Simulation summary

| compound | space group | case | theory | remark | result |
|---|---|---|---|---|---|
| Mo$_3$Al | Pm-3n, #223 | isolated [110] nanowire with a diameter of 0.64 nm, made, Al$_4$Mo$_{11}$ per period, 15 atoms in total | PBEsol on rescaled r2SCAN geometries | not checked against measurements | energy ΔE above the bulk crystal at T = 0 K with Al metal as the reservoir for atoms in excess of stoichiometry 1.769 eV per atom; nominal-area surface energy γ (0 K, excess atoms at the chemical potential of bulk Al metal) 3.04 J m⁻² |
| Os$_2$Al$_3$ | I4/mmm, #139 | freestanding 2.83-nm-thick (001)-oriented thin film, slab of 20 atomic layers cleaved to leave Al 1.26 Å above the underlying Os plane on each face | r²SCAN | not checked against measurements | excess energy with respect to bulk at 0 K 0.094 eV per atom; effective surface energy γ$_{eff}$ at 0 K (excess energy per nominal area) 1.57 J m⁻² |
| tantalum(III) nitride (TaN) | Fm-3m, #225 | freestanding 0.22-nm-thick (100)-oriented thin film, thickness of 1 atomic plane | PBEsol on rescaled r2SCAN geometries | not checked against measurements | excess energy with respect to bulk at 0 K 1.166 eV per atom; effective surface energy γ$_{eff}$ at 0 K (excess energy per nominal area) 1.95 J m⁻² |
| nickel (Ni) | Fm-3m, #225 | freestanding 2.2-nm-thick (111)-oriented thin film, 11-atomic-layer-thick film | RPBE on rescaled PBEsol geometries | not checked against measurements | excess energy with respect to bulk at 0 K 0.104 eV per atom; effective surface energy γ$_{eff}$ at 0 K (excess energy per nominal area) 1.68 J m⁻² |
| dimolybdenum nitride (Mo$_2$N) | I4$_1$/amd, #141 | freestanding 0.85-nm-thick (100)-oriented thin film, 4-atomic-layer-thick film | PBEsol on rescaled r2SCAN geometries | not checked against measurements | excess energy with respect to bulk at 0 K 0.382 eV per atom; effective surface energy γ$_{eff}$ at 0 K (excess energy per nominal area) 2.20 J m⁻² |
| gold dialuminide (AuAl$_2$) | Fm-3m, #225 | freestanding 0.8-nm-thick (100)-oriented thin film, atomic layers: 5, termination: Al on both faces | RPBE on rescaled r2SCAN geometries | not checked against measurements | energy ΔE above the bulk crystal at T = 0 K with Al metal as the reservoir for atoms in excess of stoichiometry 0.407 eV per atom; nominal-area surface energy γ (0 K, excess atoms at the chemical potential of bulk Al metal) 1.41 J m⁻² |
| ditantalum silicide (Ta$_2$Si) | I4/mcm, #140 | freestanding 1.03-nm-thick (100)-oriented thin film, atomic layers: 10, termination: Si on both faces | r²SCAN | not checked against measurements | per-atom excess energy E$_{exc}$ vs. bulk (0 K, extra atoms vs. diamond Si) 0.432 eV per atom; surface energy per nominal area at 0 K (excess atoms referenced to diamond-cubic Si) 2.22 J m⁻² |
| titanium (Ti) | P6$_3$/mmc, #194 | freestanding 0.46-nm-thick (0001)-oriented thin film, 2-atomic-layer-thick film | PBEsol on rescaled r2SCAN geometries | not checked against measurements | excess energy with respect to bulk at 0 K 0.941 eV per atom; effective surface energy γ$_{eff}$ at 0 K (excess energy per nominal area) 2.07 J m⁻² |
| tantalum disilicide (TaSi$_2$) | P6$_2$22, #180 | isolated [2-1-10] nanowire with a diameter of 1.18 nm, made, Ta$_{12}$Si$_{24}$ per period, 36 atoms in total | r²SCAN | not checked against measurements; partly reconstructed from the ideal cut; magnetic here, unlike the bulk, perhaps spuriously | excess energy with respect to bulk at 0 K 0.743 eV per atom; effective surface energy γ$_{eff}$ at 0 K (excess energy per nominal area) 2.42 J m⁻² |
| Cu2Al3 | P-3m1 | free-standing 0.41 nm thick (11-20) film, 2 atomic layers | PBEsol on rescaled r2SCAN geometries | not checked against measurements | excess energy with respect to bulk at 0 K 0.515 eV per atom; effective surface energy γ$_{eff}$ at 0 K (excess energy per nominal area) 1.17 J m⁻² |
| CoSi | P213 | free-standing 1.77 nm thick (111) film, 28 atomic layers, unlike faces with the top one Co-terminated and cut 0.71 Å above the next Si layer | PBEsol on rescaled r2SCAN geometries | not checked against measurements | excess energy with respect to bulk at 0 K 0.201 eV per atom; effective surface energy γ$_{eff}$ at 0 K (excess energy per nominal area) 2.71 J m⁻² |
| trimolybdenum silicide (Mo$_3$Si) | Pm-3n, #223 | freestanding 0.92-nm-thick (100)-oriented thin film, 7 atomic layers thick, with two Mo/Si-terminated surfaces | r²SCAN | not checked against measurements | per-atom excess energy E$_{exc}$ vs. bulk (0 K, extra atoms vs. diamond Si) 0.484 eV per atom; surface energy per nominal area at 0 K (excess atoms referenced to diamond-cubic Si) 2.43 J m⁻² |
| titanium monoaluminide (TiAl) | P4/mmm, #123 | freestanding 1.27-nm-thick (110)-oriented thin film, 9 atomic monolayers, Al termination top and bottom, 4-atom cell indexing | r²SCAN | not checked against measurements | energy ΔE above the bulk crystal at T = 0 K with Al metal as the reservoir for atoms in excess of stoichiometry 0.214 eV per atom; nominal-area surface energy γ (0 K, excess atoms at the chemical potential of bulk Al metal) 1.35 J m⁻² |
| rhenium (Re) | P6$_3$/mmc, #194 | isolated [2-1-10] nanowire with a diameter of 1.25 nm, made, 23 atoms per period | RPBE on rescaled r2SCAN geometries | not checked against measurements | excess energy with respect to bulk at 0 K 0.890 eV per atom; effective surface energy γ$_{eff}$ at 0 K (excess energy per nominal area) 2.98 J m⁻² |
| ditungsten nitride (W$_2$N) | I4$_1$/amd, #141 | isolated [001] nanowire with a diameter of 0.48 nm, made, W$_8$N$_4$ per period, 12 atoms in total | PBEsol on rescaled r2SCAN geometries | not checked against measurements | excess energy with respect to bulk at 0 K 1.846 eV per atom; effective surface energy γ$_{eff}$ at 0 K (excess energy per nominal area) 2.99 J m⁻² |
| hafnium(III) nitride (HfN) | Fm-3m, #225 | isolated [111] nanowire with a diameter of 0.61 nm, made, Hf$_{10}$N$_{10}$ per period, 20 atoms in total | RPBE on rescaled r2SCAN geometries | not checked against measurements; partly reconstructed from the ideal cut | excess energy with respect to bulk at 0 K 1.066 eV per atom; effective surface energy γ$_{eff}$ at 0 K (excess energy per nominal area) 2.23 J m⁻² |